Calculated properties

trigonal CdP2O6N2H6 (#147) / r2SCAN+D4 / magnetic moment 0.0 μB per atom
Cu2HgSnTe4 (I-42m) / r2SCAN+rVV10 / magnetic moment 0.0 μB per atom
MgSnN2 (Pna21) / r2SCAN+rVV10 / magnetic moment 0.0 μB per atom
Al4AsP3 (P-43m) / r²SCAN / magnetic moment 0.0 μB per atom
rock-salt BaS / HSE06 / magnetic moment 0.0 μB per atom
rhombohedral Pt2IrCo2 (#166) / r²SCAN / magnetic moment 0.0 μB per atom
hexagonal Sn2Pt3Pd3Si (#189) / r²SCAN / magnetic moment 0.0 μB per atom
KCoGa2 (Cmme) / r²SCAN / magnetic moment 0.0 μB per atom
InB3O5 (P212121) / HSE06 / magnetic moment 0.0 μB per atom
Co5Au2Al6 (P4/mmm) / r²SCAN (remark: the magnetic order is undecided) / magnetic moment 0.0 μB per atom
NbCrSi (P-62m) / r²SCAN / magnetic moment 0.7 μB per atom
orthorhombic Sc35BaAs25S10 (#25) / r²SCAN / magnetic moment 0.0 μB per atom
orthorhombic RuNi2Ta (#63) / r²SCAN / magnetic moment 0.2 μB per atom
triclinic Nb8Na23O32 (#1) / r²SCAN (remark: the magnetic order is undecided) / magnetic moment 0.0 μB per atom
Mg2Cu3Ge (P63/mmc) / r²SCAN / magnetic moment 0.0 μB per atom
monoclinic Co2Ge3Te (#14) / r²SCAN / magnetic moment 0.2 μB per atom
triclinic CaLa4ThO14N2 (#2) / r²SCAN / magnetic moment 0.0 μB per atom
rhombohedral Cr2KTe4 (#166) / r2SCAN+rVV10 / magnetic moment 0.0 μB per atom
eta-Ti3N2 / r²SCAN / magnetic moment 0.0 μB per atom
triclinic Ta2K4Se9 (#2) / r²SCAN / magnetic moment 0.0 μB per atom
orthorhombic AgS (#58) / r2SCAN+rVV10 / magnetic moment 0.0 μB per atom
rhombohedral Ti6In2N7 (#166) / r²SCAN / magnetic moment 0.0 μB per atom
triclinic Al2Mg4CaLi2N6 (#2) / r²SCAN / magnetic moment 0.0 μB per atom
tetragonal Ga2MgGeN4 (#111) / r²SCAN / magnetic moment 0.0 μB per atom
monoclinic TaGaYBaN3 (#11) / PBEsol / magnetic moment 0.0 μB per atom
orthorhombic Al2LaN3 (#36) / r2SCANh / magnetic moment 0.0 μB per atom
orthorhombic NiFe2K (#63) / r²SCAN / magnetic moment 0.0 μB per atom
PbPd3O4 (Imma) / HSEsol / magnetic moment 0.0 μB per atom
Bi2Mg5NiO9 (Aem2) / r2SCAN+U / magnetic moment 0.0 μB per atom
hexagonal In4LaSr2B4N4 (#187) / r²SCAN (remark: the magnetic order is undecided) / magnetic moment 0.1 μB per atom
Li2MgAl20 (Cmmm) / r²SCAN / magnetic moment 0.0 μB per atom
Ti5Tc4Co2 (Cmcm) / r²SCAN / magnetic moment 0.0 μB per atom